Calculated properties

Formula & Symmetry & Case & Theory & Result \\
\hline
Co1 Ni2 Pd1 & P4/mmm, tetragonal & +2% biaxial (001) strain at constant perpendicular cell length & MACE-MPA-0 (machine-learned potential) & energy difference ΔE with respect to the unstrained lattice 12.23 meV/atom; average in-plane stress (σ$_{xx}$ + σ$_{yy}$)/2 (tensile > 0) 7.529 GPa \\
As1 In1 La1 Se4 Tl1 & P2/m, monoclinic & - & DFT (PBEsol) & formation energy -0.72 eV/atom \\
Ba1 S1 Se2 V1 & Amm2, orthorhombic & in the ferromagnetic phase & DFT (PBEsol) & spin polarisation of the electronic states near the Fermi level 71.71 %; largest local magnetic moment (spin contribution) 0.938 μB \\
Al1 O3 Si1 & P$\bar{3}$1m, trigonal & - & r2SCAN meta-GGA & formation energy -2.94 eV/atom \\
Mg1 S1 Se1 Sr1 & R3m, rhombohedral & - & DFT (PBEsol) & density 3.984 g/cm^3; mean nearest-neighbour distance 2.779 Å; unit-cell parameter a 4.038 Å; length of lattice vector c 19.74 Å; ⟨d⟩ from the Mg site to its 6 NNs 2.734 Å \\
Cd3 Hg1 S3 Se1 & Imm2, orthorhombic & - & Stillinger-Weber (force field) & G$_{Hill}$ 34.25 GPa; polycrystalline Young's modulus (Hill) 86.38 GPa; highest Γ-point phonon frequency of the simulation cell 367.6 cm⁻¹; total energy with respect to the Amm2-ordered phase -2.352 meV/atom; Poisson's ratio from the Hill-averaged bulk and shear moduli 0.261; aggregate compressional wave velocity V$_P$ 4.281 km s⁻¹ \\
Sr4MgZn3Ge4 & Imm2 & - & PET-OMat-S (machine-learned potential) & V/N 25.8 Å^3/atom \\
In2 O7 Ti2 & C2/m, monoclinic & biaxial ε$_∥$ = +2%, (001) plane & HSE06 hybrid DFT & computed band gap 4.69 eV \\